DFT results

Calculations on BaSrAg₂As₂ [P3̄m1] with r2SCAN+rVV10 (remark: may be too low, without LO-TO splitting) yield a largest phonon frequency in the Brillouin zone of 198 cm^-1. Calculations on PbZrO₃ [R3̄] with r2SCAN+rVV10 yield a largest phonon frequency in the Brillouin zone of 660 cm^-1, a mean vibrational frequency of 294 cm^-1, a first-moment Debye temperature of 564 K, a largest phonon band gap of 19 cm^-1, a zero-point energy (ZPE) of 54.7 meV/atom and a specific isochoric heat capacity c_v at T = 298 K of 0.295 J/g·K. Calculations on CuCrHfS₄ [Imma] with r2SCAN (remark: may be too low, without LO-TO splitting) yield a largest phonon frequency in the Brillouin zone of 396 cm^-1. Calculations on Nd₃RuO₇ [Amm2] with r2SCAN yield a largest phonon frequency in the Brillouin zone of 735 cm^-1, a mean vibrational frequency of 316 cm^-1, a first-moment Debye temperature of 606 K, a largest phonon band gap of 0 cm^-1, a zero-point energy (ZPE) of 58.8 meV/atom and a specific isochoric heat capacity c_v at T = 298 K of 0.341 J/g·K. With r2SCAN+U, we obtain for Cu₂MnF₈ [I4̄2m] (remark: has imaginary modes; may be too low, without LO-TO splitting) a largest phonon frequency in the Brillouin zone of 509 cm^-1. With r2SCAN+rVV10, we obtain for Ba₂CaGa₂P₄ [C2/m] a largest phonon frequency in the Brillouin zone of 378 cm^-1, a frequency of the highest longitudinal optical (LO) mode at the Γ point of 378 cm^-1, a mean vibrational frequency of 179 cm^-1, a first-moment Debye temperature of 344 K, a largest phonon band gap of 19 cm^-1 and a zero-point energy (ZPE) of 33.3 meV/atom. Calculations on Sr₂MnSn₂O₈ [C2/m] with r2SCAN+U yield a largest phonon frequency in the Brillouin zone of 661 cm^-1, a frequency of the highest longitudinal optical (LO) mode at the Γ point of 654 cm^-1, a mean vibrational frequency of 350 cm^-1, a first-moment Debye temperature of 671 K, a largest phonon band gap of 0 cm^-1 and a zero-point energy (ZPE) of 65.1 meV/atom. With r2SCAN, we obtain for Ag₃Bi₃SnS₈ [R3̄m] a largest phonon frequency in the Brillouin zone of 278 cm^-1, a mean vibrational frequency of 140 cm^-1, a first-moment Debye temperature of 269 K, a largest phonon band gap of 0 cm^-1, a zero-point energy (ZPE) of 26.0 meV/atom and a specific isochoric heat capacity c_v at T = 298 K of 0.269 J/g·K. With r2SCAN, we obtain for HfMn₂ [P6₃/mmc] a largest phonon frequency in the Brillouin zone of 328 cm^-1, a mean vibrational frequency of 176 cm^-1, a first-moment Debye temperature of 337 K, a largest phonon band gap of 0 cm^-1, a zero-point energy (ZPE) of 32.6 meV/atom and a specific isochoric heat capacity c_v at T = 298 K of 0.243 J/g·K. Calculations on Ca₃AsP [P2₁/c] with r2SCAN+rVV10 yield a largest phonon frequency in the Brillouin zone of 333 cm^-1, a frequency of the highest longitudinal optical (LO) mode at the Γ point of 331 cm^-1, a mean vibrational frequency of 173 cm^-1, a first-moment Debye temperature of 332 K, a largest phonon band gap of 0 cm^-1 and a zero-point energy (ZPE) of 32.2 meV/atom. Calculations on CaY₂Se₄ [Imma] with r2SCAN+rVV10 yield a largest phonon frequency in the Brillouin zone of 264 cm^-1, a frequency of the highest longitudinal optical (LO) mode at the Γ point of 264 cm^-1, a mean vibrational frequency of 144 cm^-1, a first-moment Debye temperature of 277 K, a largest phonon band gap of 0 cm^-1 and a zero-point energy (ZPE) of 26.8 meV/atom. Calculations on SrCaCuO3 [C2/m] with r2SCAN yield a largest phonon frequency in the Brillouin zone of 632 cm^-1, a frequency of the highest longitudinal optical (LO) mode at the Γ point of 632 cm^-1, a mean vibrational frequency of 282 cm^-1, a first-moment Debye temperature of 542 K, a largest phonon band gap of 0 cm^-1 and a zero-point energy (ZPE) of 52.5 meV/atom. Calculations on Cu3TaTe3Se [R3m] with r2SCAN+rVV10 yield a largest phonon frequency in the Brillouin zone of 272 cm^-1, a frequency of the highest longitudinal optical (LO) mode at the Γ point of 272 cm^-1, a mean vibrational frequency of 137 cm^-1, a first-moment Debye temperature of 263 K, a largest phonon band gap of 37 cm^-1 and a zero-point energy (ZPE) of 25.5 meV/atom. With r2SCAN, we obtain for La5Y3O12 [I212121] a largest phonon frequency in the Brillouin zone of 568 cm^-1, a frequency of the highest longitudinal optical (LO) mode at the Γ point of 568 cm^-1, a mean vibrational frequency of 276 cm^-1, a first-moment Debye temperature of 529 K, a largest phonon band gap of 54 cm^-1 and a zero-point energy (ZPE) of 51.3 meV/atom. Calculations on MnCrTi(PO₄)₃ [R3c] with r2SCAN+U yield a largest phonon frequency in the Brillouin zone of 1268 cm^-1, a frequency of the highest longitudinal optical (LO) mode at the Γ point of 1268 cm^-1, a mean vibrational frequency of 496 cm^-1, a first-moment Debye temperature of 951 K, a largest phonon band gap of 224 cm^-1 and a zero-point energy (ZPE) of 92.2 meV/atom. With r2SCAN+U, we obtain for SrMoF₆ [P312] a largest phonon frequency in the Brillouin zone of 647 cm^-1 and a frequency of the highest longitudinal optical (LO) mode at the Γ point of 647 cm^-1.